When a surface C atom (bonded to 3 H; 1.3 Å below the adsorbate-free surface's top heavy atom) beside reacted atomic Cl (bonded to the surface, from which CH3 came loose) on amorphous SiO2 with 4.1 Si-CH3 per nm² (coverage 0.69 per nm²) is calculated with PBEsol ΔSCF on r²SCAN+rVV10 geometries (remark: its lab check passed, but had no case like this; one small patch, and a learned potential made the glass; other products may be lower; about the mean of a spin-split line), the C 1s BE (vs. E_vac of the adsorbate-free surface, one-point calibration to experiment) is 290.24 eV.